Calculated properties

1. MgTe in F-43m, #216, temperature: 600, carriers: electrons, doping: 19: r²SCAN longitudinal modulus, as AMSET was given it 61 GPa
2. La<sub>5</sub>Pb<sub>3</sub>P in P6<sub>3</sub>/mcm, #193: r²SCAN density 7.55 g/cm³, energy above competing phases -6 meV/atom, cohesive energy 4.57 eV/atom, states at Fermi level 0.16 per eV per atom